Crystal  System  Theory  Remark  Average initial-state O 1s BE shift vs. the same atoms in the defect-free cell [eV]
amorphous InGaZnO4 of low density (5.24 g/cm³)  12 O atoms (those within 4 Å of the defect) at an O vacancy (charge 0; the missing O was bonded to 3 In and 1 Zn; nearest metals In at 1.5 Å, In at 2.0 Å, Zn at 2.8 Å, In at 2.8 Å and In at 3.3 Å)  r2SCAN meta-GGA  not checked against measurements; a learned potential made the glass  -0.06